Simulation summary

GGA-PBE run on Ca6AuMg (C2/m), (100) surface, 11.8 Å film finished: γ_surf = 0.4 J m⁻²
LDA run on Sc2AlN3 (P-3m1), (10-10) surface, 5.4 Å film (remark: doubtful: it includes the strain energy of another functional's geometry) finished: γ_surf = 2.8 J m⁻²
EAM (force field) run on tetragonal PtNi3 (P4/mmm, tetragonal), (1 1 0) face, t_film = 3.7 Å finished: γ_surf = 2.3 J m⁻²
LDA run on orthorhombic Fe2PtNi (Pmmm, orthorhombic), (1 1 0) face, t_film = 8.5 Å (remark: doubtful: it includes the strain energy of another functional's geometry) finished: γ_surf = 2.7 J m⁻²
LDA run on rock-salt hafnium monocarbide, (0 0 1) face, t_film = 20.7 Å (remark: doubtful: it includes the strain energy of another functional's geometry) finished: γ_surf = 2.1 J m⁻² [expt.: HfC (phase not stated): mean surface energy = 2.13 J/m² (1723 K, multiphase equilibrium)]
PBE+D3(BJ) run on CuPt-ordered GaAlAs2, (11-20) face, t_film = 10.2 Å (remark: doubtful: it includes the strain energy of another functional's geometry) finished: γ_surf = 0.9 J m⁻²
GGA-PBEsol run on Be2BiI (P3m1), (11-20) surface, 10.3 Å film (remark: doubtful: the cells may differ in a second way, such as a distortion that only some of them made, so their differences needn't come from the stated change) finished: γ_surf = 0.0 J m⁻²
GGA-PBE run on pyrite-type osmium diselenide, (0 0 1) face, t_film = 5.9 Å (remark: doubtful: it includes the strain energy of another functional's geometry) finished: γ_surf = 1.1 J m⁻²
GGA-PBE run on antifluorite lithia, (1 1 1) face, t_film = 13.4 Å finished: γ_surf = 0.5 J m⁻²
PET-MAD-S 1.6 (machine-learned potential) run on hexagonal Ti2Ga (P6_3/mmc, hexagonal), (11-20) face, t_film = 9.0 Å finished: γ_surf = 2.0 J m⁻²
GGA-PBE run on CoNiSi4 (P4/mmm), (101) surface, 12.3 Å film (remark: doubtful: it includes the strain energy of another functional's geometry) finished: γ_surf = 1.3 J m⁻²
GGA-PBE run on cubic potassium iodide (Fm-3m, cubic), (0 0 1) face, t_film = 10.8 Å finished: γ_surf = 0.1 J m⁻² [expt.: surface energy = 0.139 J/m² ((001) face, extrapolated to 0 K, cleavage or contact angle)]
r²SCAN+D3(BJ) run on hexagonal lithium nitride (P6/mmm, hexagonal), (10-10) face, t_film = 12.5 Å (remark: doubtful: it includes the strain energy of another functional's geometry) finished: γ_surf = 0.8 J m⁻²
GGA-PBEsol run on tetragonal NaMgAs (P4/nmm, tetragonal), (1 0 1) face, t_film = 11.2 Å finished: γ_surf = 0.8 J m⁻²
r²SCAN run on vacancy-ordered double perovskite rubidium hexabromostannate (Fm-3m, cubic), (1 1 1) face, t_film = 18.4 Å finished: γ_surf = 0.1 J m⁻²
GGA-PBE run on HfNi3 (P63/mmc), (0001) surface, 6.4 Å film finished: γ_surf = 2.0 J m⁻²